First-principles data

ordered Hf₀.₅Zr₀.₅O₂ (Pc, no. 7), Ag dopant on a Hf site, polar orthorhombic phase, Hf and Zr in alternate (001) planes, charge -2, spin 1/2, about C1 symmetry, nucleus: Ag with 5 O at 2.10 to 2.43 Å, part of the defect and with the most spin
functional: DD-PBE0 on HSE06 geometries
remark: transition-metal guests' couplings missed their lab check; the orbital term is left out, and may be large
a_iso(¹⁰⁷Ag): 108 MHz
(A_∥ − A_iso)/2 for ¹⁰⁷Ag: 34.9 MHz

tetragonal SrTiO3 (I4/mcm), Ag on Ti's site, charge -2, spin 1/2, about Ci symmetry, nucleus: Ag with 6 O at 2.07 to 2.24 Å, part of the defect and with the most spin
functional: PBEsol on HSE06 geometries
remark: transition-metal guests' couplings missed their lab check; some of the distortion may be the host's own; the orbital term is left out, and may be large
a_iso(¹⁰⁷Ag): 44.1 MHz
(A_∥ − A_iso)/2 for ¹⁰⁷Ag: -28.1 MHz